First-principles data

LiNaRb$_2$S$_2$ (P-4m2) was studied in GGA-PBEsol, where its theoretical minimum direct energy gap equals 2.670 eV.
CdK$_2$S$_4$Sn (I-42m) ((110) biaxial strain, ε$_∥$ = +1.5%, ε$_⊥$ = 0) was studied in GGA-PBEsol, where its ε$_s$ equals 9.6.
Rh$_3$Ru (Pm-3m) was studied in RPA@PBEsol (remark: doubtful: it includes the strain energy of another functional's geometry), where its formation energy from the elements equals 0.03 eV atom⁻¹.
Within GGA-PBEsol, PbSi$_7$ (Cmm2) is found to have a DOS within ~0.2 eV of E$_F$ of 0.116 states/eV per atom, a VRH shear modulus G of 33.39 GPa, a Hill-averaged Young's modulus of 86.76 GPa, a VRH Poisson's ratio of 0.299, a polycrystalline longitudinal elastic wave velocity v$_l$ of 5.691 km s⁻¹ and a polycrystalline shear wave velocity of 3.046 km s⁻¹.
Al$_2$La$_2$Se$_3$Te (Pm) was studied in PET-OMAD-S (machine-learned potential), where its atomic volume equals 24.9 Å³ per atom.
La$_4$O$_8$Pd$_3$ (I4/mmm) ((001) biaxial strain, ε$_∥$ = +1.6%, ε$_⊥$ = 0) was studied in PBEsol+DMFT, where its largest long-lived d-shell local moment in the paramagnetic state equals 0.249 μB, its maximum equal-time d-shell moment equals 0.944 μB and its QP mass enhancement equals 1.900.
Within GGA-PBEsol, Pb$_4$SSe$_3$ (Pm-3m) is found to have an atomic volume of 27.8 Å³ per atom.
Within SevenNet-0 (machine-learned potential), CN$_3$TaTi$_3$ (P-6m2) is found to have a VRH shear modulus G of 44.94 GPa, a Hill-averaged Young's modulus of 126.2 GPa and a VRH Poisson's ratio of 0.405.
AlCaHfIr (F-43m) was studied in B3PW91, where its strong-absorption onset (α = 10 μm⁻¹) equals 2.654 eV, its reflectivity at 589 nm equals 42.43 %, its refractive index at 589 nm equals 4.737, its extinction coefficient κ (λ = 589 nm) equals 0.000, its refractive index at 193 nm equals 1.724 and its extinction coefficient κ (λ = 193 nm) equals 3.008.
Within HSE, Ga$_4$NP$_2$Sb (P3m1) (uniaxially strained by +2% along [1-100], zero transverse strain) is found to have a theoretical band gap of 0.00 eV.
Al$_2$AsSb (R3m) was studied in HSE, where its theoretical minimum direct energy gap equals 1.131 eV.
Within GGA-PBEsol, BaNi$_2$Si (Pmmn) is found to have a DOS within ~0.2 eV of E$_F$ of 0.471 states/eV per atom, a VRH shear modulus G of 24.97 GPa, a Hill-averaged Young's modulus of 66.92 GPa, a VRH Poisson's ratio of 0.340, a polycrystalline longitudinal elastic wave velocity v$_l$ of 4.104 km s⁻¹ and a polycrystalline shear wave velocity of 2.021 km s⁻¹.
Within GGA-PBEsol, AgGdO$_2$ (R-3m) is found to have a frequency of the lowest Γ-point optical mode (negative values denote imaginary frequencies) of 81.12 cm⁻¹.
Within GGA-PBEsol, wurtzite AsIn (biaxially strained by -1.5% in the (0001) plane) is found to have a strain energy E$_s$ of 4.793 meV atom⁻¹ and an average in-plane stress (tensile positive) of -1.845 GPa.
AuPdZr$_4$ (P4/mmm) was studied in PET-OMat-S (machine-learned potential), where its frequency of the lowest Γ-point optical mode (negative values denote imaginary frequencies) equals 62.33 cm⁻¹.
NiS$_4$W (P2/c) was studied in r²SCAN, where its theoretical band gap equals 0.00 eV.
Mo$_2$NiSi$_2$ (P4/mbm) was studied in r²SCAN-L, where its formation energy from the elements equals -0.24 eV atom⁻¹.
Ru$_2$WZn (P4/mmm) was studied in optB86b-vdW, where its formation energy from the elements equals -0.07 eV atom⁻¹.
ilmenite-type ZnSiO3 (R-3) was studied in GGA-PBEsol (remark: without LO-TO splitting), where its maximum zone-center phonon frequency (no LO-TO splitting) equals 767 cm⁻¹.
Within r²SCAN+SOC, TaNb3PN3 (Cm) (remark: doubtful: it includes the strain energy of another functional's geometry) is found to have a formation energy from the elements of -1.05 eV atom⁻¹.
Within GGA-PBEsol, NbTiVW (F-43m) (biaxially strained by +1.5% in the (001) plane) is found to have a frequency of the lowest Γ-point optical mode (negative values denote imaginary frequencies) of 157.9 cm⁻¹.
Hg$_3$Te$_5$Zn$_2$ (R3m) was studied in GGA-PBEsol, where its bulk modulus equals 44 GPa.
Within r²SCAN, VPd3Au2 (Cmmm) (on the lattice of TiPd3Au2) is found to have a frequency of the lowest Γ-point optical mode (negative values denote imaginary frequencies) of 82.33 cm⁻¹.
Within r²SCAN, H$_6$IrLa (R-3m) ((11-20) biaxial strain, ε$_∥$ = +2.4%, ε$_⊥$ = 0) is found to have an ε$_s$ of 34.8.